Simulation summary

We ran ωB97M-V/SMD//B3LYP-D4 on NH3-assisted hydrolysis of the Sn–O bond in the SnO2 cluster model Sn(OH)3-OSn(OH)3 in aqueous solution (extra explicit H2O: 3, etchant: 1 mol/L, reaction type: hydrolysis) (remark: this method missed its lab check; the metal has fewer neighbors than in many solids, so may react far more easily than its film; the metal may hold too few waters; ωB97M-V's barriers on metals are below measured ones; forms with a further bridge, which can be much lower, were left out) and found that its continuum solvation contribution to the Gibbs energy of activation at 25 °C is 37.1 kJ mol⁻¹, its ZPE contribution to ΔG‡ at 25 °C is -2.7 kJ mol⁻¹, its thermal enthalpy contribution to ΔG‡ at 25 °C is -0.6 kJ mol⁻¹ and its −TΔS contribution to ΔG‡ at 25 °C is 0.1 kJ mol⁻¹.
We ran ωB97M-V/SMD//B3LYP-D4 on H3PO4-promoted Si–N hydrolysis of the silicon nitride model cluster Si(NH2)3-N(SiH3)2 in water (3 additional explicit water molecules, 1 M etchant, associative mechanism) (remark: this method missed its lab check; probably overstates the barrier, as another protonated group would leave first; another of the molecules may react from a side branch more easily; ωB97M-V's Si-N barriers are far below those from measured etch rates) and found that its continuum solvation contribution to the Gibbs energy of activation at 25 °C is -130.9 kJ mol⁻¹, its ZPE contribution to ΔG‡ at 25 °C is -1.9 kJ mol⁻¹, its thermal enthalpy contribution to ΔG‡ at 25 °C is -1.8 kJ mol⁻¹ and its −TΔS contribution to ΔG‡ at 25 °C is 3.8 kJ mol⁻¹.